Computed values

Formula, Case, Functional, Remark, Result
"a rearranged form of amorphous InGaZnO4 with OH, after adsorbing 6.9 HF per nm²", 1.16 nm² cell, r²SCAN+rVV10, "a rebuilt layer, which a real surface needn't reach; one patch of a glass that a learned potential made", mean QTAIM (Bader) atomic charge of added F bonded to 1 Zn -0.79 e; average F–Zn bond length of added F bonded to 1 Zn 1.963 Å
"a rearranged form of fluorinated monoclinic ZrO2(-111), with F, after adsorbing 6.0 HF per nm²", 1.33 nm² cell, r²SCAN+rVV10, "a rebuilt layer, which a real surface needn't reach", mean QTAIM (Bader) atomic charge of added H bonded to 1 O 0.66 e; average H–O bond length of added H bonded to 1 O 0.983 Å